Calculated properties

We ran r2SCAN+rVV10 on the reaction Sn-O-H* + Ti(OMe)4 → Sn-O-Ti(OMe)3* + MeOH (next cycle's ligand exchange; following O-H* + SnCl4 → O-SnCl3* + HCl and then O-SnCl3* + H2O → O-SnCl2(OH)* + HCl and then O-SnCl2(OH)* + H2O → O-SnCl(OH)2* + HCl and then O-SnCl(OH)2* + H2O → O-Sn(OH)3* + HCl; the grafted Sn is bonded to one O and one OH of the surface) on (101)-oriented alpha-cristobalite SiO₂ with a silanol number of 4.9 OH/nm2 (all single silanols) (computational cell spanning 1.63 nm^2) (remark: the starting surface has a lower form) and found that its zero-point correction to the adsorption energy before reaction is 0.04 eV.
When the etch step *Ta + *OH + HI(g) → *Ta-I + H2O(g) (HI turning OH into H2O) on a-Ta₂O₅ surface with OH coverage of 4.7 nm⁻² (before the step the site Ta has bonds to O of 1.86, 1.90, 1.93, 1.97, 2.16 and 2.17 Å, 1.27 nm² slab cell) is calculated with r2SCAN+rVV10 (remark: one patch of a glass that a learned potential made; the surface is metastable, as it has a lower form), the zero-point correction to the adsorption energy before reaction is 0.03 eV and the zero-point correction to the reaction energy (from the separated reactants to the separated products) is 0.08 eV.
We ran r2SCAN+rVV10 on the reaction SiH2Cl2(g) + H* → SiH2Cl* + HCl(g) (exchange with a surface group; the molecule's Cl atom bonds to the surface group's H atom, and the rest of the molecule stays on the surface) at a surface N adatom on H-covered GaN(0001)-(2×2) surface with N adatoms (1.05 nm² simulation cell) and found that its zero-point correction to the adsorption energy before reaction is 0.01 eV and its zero-point correction to the reaction energy (from the separated reactants to the separated products) is -0.12 eV.
When the reaction N2H4 → NH2* + NH2* (dissociative adsorption) on bare Al(111) (1.10 nm² cell) is calculated with r2SCAN+rVV10, the zero-point correction to the adsorption energy before reaction is 0.07 eV and the zero-point correction to the reaction energy (from the separated reactants to the product) is -0.15 eV.
We ran r2SCAN+rVV10 on the etch step HBr(g) → Br (on 1 Ga) + H (on 1 P) (HBr splitting its H-Br bond, starting over Ga and P) on bare GaP(110) (1.25 nm² cell) and found that its zero-point correction to the adsorption energy before reaction is 0.04 eV and its zero-point correction to the reaction energy (from the separated reactants to the product) is 0.08 eV.
When the ligand transfer F* + BCl3 → Cl* + BFCl2, which hands Cl to a top Al atom (originally bonded to 2 O and 2 F; already with 2 Cl in place of as many F) on fluorinated α-Al2O3(0001), with 10.2 F per nm² (1.37 nm² cell) is calculated with r2SCAN+rVV10 (remark: the starting surface has a lower form), the zero-point correction to the adsorption energy before reaction is 0.02 eV.
When the reaction OH* + H2S → SH* + H2O (surface group's replacement) on hydroxylated hexagonal-phase La₂O₃ (0001) (OH coverage = 10.0 nm⁻²) (1.20 nm² simulation cell) is calculated with r2SCAN+rVV10, the zero-point correction to the adsorption energy before reaction is 0.06 eV.
When the etch step (*Si)2(*SiH)SiBr + Br2(g) → (*Si)(*SiH)SiBr2 + *SiBr (Br2 breaking the Si-Si back bond) on dimerized Si(100)-(2×1) with one terminal Si-H bond per dimer atom (lateral cell size: 1.18 nm²) is calculated with r2SCAN+rVV10, the zero-point correction to the adsorption energy before reaction is 0.01 eV and the zero-point correction to the reaction energy (from the separated reactants to the product) is 0.02 eV.
We ran r2SCAN+rVV10 on the reaction N-AlEt2* + NH2 → N-AlEt(CH2CH2)* + NH3 (hydrogen abstraction by a radical; following N-H* + AlEt3 → N-AlEt2* + C2H6; the grafted Al is bonded to one N and one NH2 of the surface) on AlN (101̄0) facet with one Al–NH₂ bond per top Al and one N–H bond per top N (computational cell spanning 0.93 nm^2) (remark: no other adsorption site was searched) and found that its zero-point correction to the adsorption energy before reaction is 0.08 eV.
When the reaction PCl3(g) → PCl2* + Cl* (dissociative adsorption; the two halves go to facing atoms of two dimer rows) at whichever two nearby dimer atoms give the lowest path (bare Ge and bare Ge) on bare germanium (001) wafer surface, 2×1 reconstructed (2.56 nm² simulation cell) is calculated with r2SCAN+rVV10, the zero-point correction to the adsorption energy before reaction is 0.03 eV and the zero-point correction to the reaction energy (from the separated reactants to the product) is 0.02 eV.
When the etch step CH3F(g) → CH3 (on 1 O) + F (on 1 Ti), with the surface's Ti-O parted (CH3F breaking its C-F bond) on bare TiO₂ anatase (001) (in-plane supercell area: 1.28 nm2) is calculated with r2SCAN+rVV10 (remark: the surface is metastable, as it has a lower form), the zero-point correction to the adsorption energy before reaction is 0.07 eV and the zero-point correction to the reaction energy (from the separated reactants to the product) is 0.07 eV.
When the etch step HCl(g) → Cl (on 1 Zr) + H (on 1 O) (HCl splitting its H-Cl bond, starting over Zr and O) on monoclinic ZrO₂(1̄11), hydroxylated, with 2.3 terminal and 2.3 μ-OH and 2.3 H₂O per nm² (lateral cell size: 1.33 nm²) is calculated with r2SCAN+rVV10, the zero-point correction to the adsorption energy before reaction is 0.04 eV and the zero-point correction to the reaction energy (from the separated reactants to the product) is 0.14 eV.
When the reaction Zn(C2H5)2(g) → ZnC2H5* + C2H5* (dissociative adsorption; ZnC2H5 goes to the As atom and C2H5 to the Al atom) at two bonded surface atoms (bare Al and bare As) on clean AlAs(110) slab (computational cell spanning 1.36 nm^2) is calculated with r2SCAN+rVV10, the zero-point correction to the adsorption energy before reaction is 0.00 eV and the zero-point correction to the reaction energy (from the separated reactants to the product) is 0.01 eV.
We ran r2SCAN+rVV10 on the etch step PF3(g) → F (on 1 In) + PF2 (on 1 P) (PF3 breaking its P-F bond) on InP (110) surface, no adsorbates (in-plane supercell area: 1.47 nm2) and found that its zero-point correction to the adsorption energy before reaction is 0.03 eV and its zero-point correction to the reaction energy (from the separated reactants to the product) is -0.01 eV.
We ran r2SCAN+rVV10 on the etch step CCl4(g) → CCl3 (on 3 Ni) + Cl (on 3 Ni), where the CCl3 is held only through its Cl, with no bond from its C to the surface (CCl4 breaking its C-Cl bond) on clean Ni(111) surface (in-plane supercell area: 0.83 nm2) and found that its zero-point correction to the adsorption energy before reaction is -0.02 eV.
When the etch step *GaBr + HBr(g) → *GaBr-Br + H (on 1 As), where Br is shared with Ga (HBr splitting its H-Br bond; once the site has reacted with 1 HBr) on bare GaAs(110) (1.35 nm² cell) is calculated with r2SCAN+rVV10, the zero-point correction to the adsorption energy before reaction is 0.02 eV and the zero-point correction to the reaction energy (from the separated reactants to the product) is 0.07 eV.
We ran r2SCAN+rVV10 on the etch step (*Ge)(*Si)(*SiCl)GeCl + Cl(g) → (*Si)(*SiCl)GeCl2 + *Ge• (Cl• breaking the Ge-Ge back bond) on Si₀.₅Ge₀.₅(100)-(2×1), with one Cl on each dimer atom (at a site where one Ge atom starts bonded to Cl at 2.16, Si at 2.41, Si at 2.47, Ge at 2.44 Å, 1.22 nm² cell) (remark: one random arrangement of the alloy; without the halogen atom's spin-orbit coupling) and found that its zero-point correction to the adsorption energy before reaction is 0.01 eV.
We ran r2SCAN+rVV10 on the reaction Si2H6(g) → SiH3* + SiH3* (dissociative adsorption) at two neighbouring top atoms (bare C and bare C) on otherwise H-passivated 4H-SiC(0001̄) (0.98 nm² simulation cell) and found that its zero-point correction to the adsorption energy before reaction is 0.02 eV and its zero-point correction to the reaction energy (from the separated reactants to the product) is 0.16 eV.